crystal, space group, case, method, remark, result
α-quartz O2Si, P3221, "defect pair of oxygen-site fluorine and oxygen-site fluorine, most stable geometry for each charge state", r2SCAN, the pair may not be bound; not checked against measurements, "relaxation volume (charge -2, Fermi level at the valence band top) -0.9 Å³; relaxation volume (charge -2, Fermi level at the conduction band bottom) -30.7 Å³; slope of the formation energy with tensile biaxial strain in the (001) plane (charge -2, Fermi level at the valence band top) 5 meV/%; slope of the formation energy with tensile strain under uniaxial stress along [100] (charge -2, Fermi level at the valence band top, minimum over orientations) -43 meV/%; slope of the formation energy with tensile strain under uniaxial stress along [100] (charge -2, Fermi level at the valence band top, maximum over orientations) 61 meV/%"
CSi, P63mc, "S substituting for Si at the (0001) stacking fault, (4,1) in Zhdanov notation,, polytype 4H, Zhdanov numbers along the outward normal of the Si face, net charge 0", r²SCAN (VASP), -, relaxation volume (far from the fault) 3.9 Å³
Al3Lu, Pm-3m, interstitial O, r2SCAN, -, relaxation volume (216-site supercell) 12.3 Å³; distance from the defect atom to the nearest Al atom 1.84 Å; Bader charge of the O defect atom -1.86 e
beta-Ga2O3, C2/m, "gallium-site phosphorus, most stable geometry for each charge state", DD-r²SCAN, not checked against measurements, "relaxation volume (charge +2, Fermi level at the valence band top) -2.3 Å³; relaxation volume (charge +2, Fermi level at the conduction band bottom) 12.1 Å³; slope of the formation energy with tensile biaxial strain in the (001) plane (charge +2, Fermi level at the valence band top) 45 meV/%; slope of the formation energy with tensile strain under uniaxial stress along [100] (charge +2, Fermi level at the valence band top) -16 meV/%"